Computed values

the reaction Zn(C2H5)2* → Zn(C2H5)* + C2H5* on Ru(0001) precovered with 3.1 Me-amd per nm², 1.59 nm² cell, Me-amd: N,N'-dimethylacetamidinate by RPBE//rev-vdW-DF2 (remark: any barrier to entering the layer is left out) → E$_a$,app (from the gas-phase reactant) 2.19 eV
the reaction CH3CH2I* → C2H5* + I* on Rh(111) precovered with 1.3 hfac per nm², 1.57 nm² cell, hfac: hexafluoroacetylacetonate by RPBE//rev-vdW-DF2 (remark: any barrier to entering the layer is left out; further bonds break past the saddle) → E$_a$,app (from the gas-phase reactant) -0.10 eV
the reaction Ni(CH2CHCH2)(Cp)* → Ni(CH2CHCH2)* + (Cp)* on Si-terminated NiSi2(111) precovered with 5.2 CH2CHCH2 per nm², 1.15 nm² cell by rev-vdW-DF2 (remark: this method missed its lab check on clean surfaces' barriers; counts from the reactant's rearranged layer; the top may be too high, as its layer is in a higher form than the reactant's; the search may have missed a lower arrangement of the layer; a lower path may have been missed; only an estimate, as no saddle converged) → E$_a$,app (from the gas-phase reactant) 3.69 eV
reaction RuCp2* → Ru(Cp)* + (Cp)* on Al-terminated RuAl(100) precovered with 5.0 C2H5 per nm², surface cell area 1.61 nm² by RPBE//rev-vdW-DF2 (remark: a lower path may have been missed; DFT didn't follow the whole path) → E$_a$,app (from the gas-phase reactant) 4.80 eV
the reaction TaI5* → TaI4* + I* on Al-terminated Al3Ta(110) precovered with 7.2 CH3 per nm², 1.4 nm² cell by RPBE//rev-vdW-DF2 (remark: the layer has a lower arrangement that the search missed; the layer rearranges into a higher form than its reference, and a lower one may exist; any barrier to entering the layer is left out; only an estimate, as no saddle converged) → E$_a$,app (from the gas-phase reactant) 1.03 eV
SiH$_3$N(CH$_3$)$_2$(ads) → N(CH$_3$)$_2$(ads) + SiH$_3$(ads) on the Si-terminated (10-12) surface of NbSi$_2$ at a CH$_3$ precoverage of 7.8 nm⁻², surface cell area 1.53 nm² by rev-vdW-DF2 (remark: this method missed its lab check on clean surfaces' barriers; the saddle has no imaginary mode on a rigid slab; the surface itself rearranges; the layer rearranges into a higher form than its reference, and a lower one may exist; may include a further rebuilding of the surface) → E$_a$,app (from the gas-phase reactant) 1.08 eV
SiH$_3$N(CH$_3$)$_2$* → N(CH$_3$)$_2$* + SiH$_3$* on Br-precovered, Si-terminated TaSi$_2$(10-12) (7.9 Br/nm²), surface cell area 1.53 nm² by optB88-vdW//rev-vdW-DF2 (remark: the same calculation in rev-vdW-DF2 missed its lab check on clean surfaces' barriers; the layer has a lower arrangement that the search missed; the saddle has no imaginary mode on a rigid slab; the surface itself rearranges; the layer rearranges into a higher form than its reference, and a lower one may exist; may include a further rebuilding of the surface; a lower path, on which other bonds change too, may exist) → E$_a$,app (from the gas-phase reactant) 3.34 eV
elementary step *SiH$_3$Cl → *SiH$_3$ + *Cl on Si-terminated C54-TiSi$_2$(111) in the presence of 4.4 preadsorbed CH$_3$CH(CH$_3$)O per nm², surface cell area 1.36 nm² by optB88-vdW//rev-vdW-DF2 (remark: the same calculation in rev-vdW-DF2 missed its lab check on clean surfaces' barriers; the layer has a lower arrangement that the search missed; the saddle has no imaginary mode on a rigid slab; the surface itself rearranges; counts from the reactant's rearranged layer; the top may be too high, as its layer is in a higher form than the reactant's; the search may have missed a lower arrangement of the layer; further bonds break past the saddle) → E$_a$,app (from the gas-phase reactant) 0.65 eV, change in transition-state energy from the clean surface, with both energies relative to the gas 0.63 eV
the reaction ZrCp2Cl2* → Zr(cyclo[CCHCHCHCH])CpCl2* + H* on Si-terminated ZrSi2(021) (axes c < a < b) by RPBE//rev-vdW-DF2 (remark: the barrier may be far too high, as the path may not begin at the reactant's lowest pose) → E$_a$,app (from the gas-phase reactant) 2.01 eV
the reaction Mo((CH3)3CN)2Cl2* → Mo(CH3C(CH2)(CH3)N)((CH3)3CN)Cl2* + H* on Mo(110) precovered with 6.8 Cl per nm², 1.75 nm² cell by RPBE//rev-vdW-DF2 → E$_a$,app (from the gas-phase reactant) 3.48 eV, change in transition-state energy from the clean surface, with both energies relative to the gas 4.94 eV
reaction TiCpCl3* → TiCl3* + (Cp)* on Al-terminated Al3Ti(110) precovered with 7.1 CH3 per nm², surface cell area 1.4 nm² by optB88-vdW//rev-vdW-DF2 (remark: the same calculation in rev-vdW-DF2 missed its lab check on clean surfaces' barriers; the layer has a lower arrangement that the search missed; the program warned about an electronic state; the layer rearranges into a lower form than its reference; the search may have missed a lower arrangement of the layer; the layer is metastable; only an estimate, as no saddle converged) → E$_a$,app (from the gas-phase reactant) 3.13 eV
the reaction Co(CO)3(NO)* → Co(CO)3* + NO* on Si-terminated CoSi2(111) precovered with 5.4 Co per nm², 1.12 nm² cell by RPBE//rev-vdW-DF2 → E$_a$,app (from the gas-phase reactant) -0.70 eV
reaction SiHCl$_3$* → SiCl$_3$* + H* on Si-terminated Mo$_3$Si(110) precovered with 3.7 N(CH$_3$)$_2$ per nm², surface cell area 1.35 nm² by RPBE//rev-vdW-DF2 (remark: the layer rearranges into a higher form than its reference, and a lower one may exist; the search may have missed a lower arrangement of the layer; any barrier to entering the layer is left out) → E$_a$,app (from the gas-phase reactant) 1.51 eV
MoCl$_4$* → MoCl$_3$* + Cl* on the Si-terminated Mo$_5$Si$_3$(110) surface by rev-vdW-DF2 (remark: this method missed its lab check; the path may not begin at the reactant's pose; it probably has a faster way to split) → E$_a$,app (from the gas-phase reactant) -3.61 eV
elementary step ScI$_3$* → ScI$_2$* + I* on Al$_3$Sc(111) (Al/Sc termination, Sc precoverage 10.3 nm⁻²), surface cell area 1.16 nm² by rev-vdW-DF2 (remark: this method missed its lab check on clean surfaces' barriers; the saddle has no imaginary mode on a rigid slab) → E$_a$,app (from the gas-phase reactant) -4.20 eV, change in transition-state energy from the clean surface, with both energies relative to the gas -1.30 eV
the reaction SiH3CH3* → CH3* + SiH3* on Ni-terminated δ-Ni2Si(100) (axes b < a < c) precovered with 2.9 PF3 per nm², 1.05 nm² cell by RPBE//rev-vdW-DF2 (remark: the barrier may be too high, as the path starts above the reactants' lowest state; the layer rearranges into a higher form than its reference, and a lower one may exist) → E$_a$,app (from the gas-phase reactant) 0.77 eV
the reaction MoF5* → MoF4* + F* on Si-terminated tetragonal MoSi2(112) precovered with 14.5 F per nm², 1.24 nm² cell by rev-vdW-DF2 (remark: this method missed its lab check on clean surfaces' barriers; the layer has a lower arrangement that the search missed; the surface itself rearranges; counts from the reactant's rearranged layer; the top may be too high, as its layer is in a higher form than the reactant's; may include a further rebuilding of the surface) → E$_a$,app (from the gas-phase reactant) 0.88 eV
reaction Ir(C2H4)2(acac)* → Ir(C2H4)2* + acac* on Ir(211) precovered with 2.2 Si per nm², 1.82 nm² cell, acac: acetylacetonate by rev-vdW-DF2 (remark: this method missed its lab check on clean surfaces' barriers) → E$_a$,app (from the gas-phase reactant) -3.07 eV
reaction Al(CH3)3* → Al(CH3)2* + CH3* on Al/Ni-terminated NiAl(110) precovered with 1.2 dmap per nm², 1.64 nm² cell, dmap: 1-dimethylamino-2-propoxide by RPBE//rev-vdW-DF2 (remark: counts from the reactant's rearranged layer; the top may be too high, as its layer is in a higher form than the reactant's; the search may have missed a lower arrangement of the layer) → E$_a$,app (from the gas-phase reactant) 0.77 eV
SiHCl$_3$* → SiCl$_3$* + H* on Cl-precovered Co/Si-terminated CoSi(100) (8.5 Cl/nm²), surface cell area 1.17 nm² by optB88-vdW//rev-vdW-DF2 (remark: the same calculation in rev-vdW-DF2 missed its lab check on clean surfaces' barriers; the layer rearranges into a higher form than its reference, and a lower one may exist; any barrier to entering the layer is left out) → E$_a$,app (from the gas-phase reactant) 2.00 eV
the reaction CH3CH2CH2CH3* → CH3CH2CH2CH2* + H* on Si-terminated HfSi(210) (axes b < c < a) by RPBE//rev-vdW-DF2 → E$_a$,app (from the gas-phase reactant) 1.44 eV
elementary step Si$_2$H$_6$* → SiH$_3$SiH$_2$* + H* on the F-precovered (5.1 per nm²) Si-terminated IrSi(011) surface, axes b < a < c, surface cell area 1.57 nm² by rev-vdW-DF2 (remark: this method missed its lab check on clean surfaces' barriers; any barrier to entering the layer is left out) → E$_a$,app (from the gas-phase reactant) -0.71 eV